Simulation summary

Crystal & System & Functional & Remark & Result \\
\hline
MoO$_{2}$Cl$_{2}$ on fluorinated m-ZrO$_{2}$(001) (7.5 bridging F/nm²) & coverage 0.93 per nm², intact & HSE06-D3//r2SCAN+rVV10 & not checked against measurements & binding energy to the surface (negative if bound) -2.17 eV \\
vapor-phase ligand metathesis of Sn(CH$_{3}$)$_{4}$ with BH$_{3}$ giving SnH(CH$_{3}$)$_{3}$ and BH$_{2}$CH$_{3}$ & - & transition-state theory with Eckart tunneling on r2SCAN-D4//ωB97X-D3(BJ) & not checked against measurements & log₁₀ of the second-order rate constant (cm³ molecule⁻¹ s⁻¹) in the infinite-pressure limit at 100 °C -14.1; log₁₀ of the second-order rate constant (cm³ molecule⁻¹ s⁻¹) in the infinite-pressure limit at 200 °C -13.8; log₁₀ of the second-order rate constant (cm³ molecule⁻¹ s⁻¹) in the infinite-pressure limit at 300 °C -13.5; log₁₀ of the second-order rate constant (cm³ molecule⁻¹ s⁻¹) in the infinite-pressure limit at 400 °C -13.3 \\